Measurements on Si (Fd-3m) find a zone-centre LO phonon of 15.5 THz (degenerate LO and TO at zone centre). With r2SCAN, we obtain for Si clathrate VIII a band center of the strongest IR absorption of 356 cm^-1, an IR intensity of the most intense mode of 5.92 km/mol, a total intensity of the IR-active modes of 14.8 km/mol and a highest polar LO phonon frequency of 517 cm^-1.
Calculations on ZrCuF6 (space group P-1) with r²SCAN and HSE06 yield a band center of the strongest IR absorption of 494 cm^-1, an IR intensity of the most intense mode of 810 km/mol, a total intensity of the IR-active modes of 2962 km/mol and a highest polar LO phonon frequency of 659 cm^-1.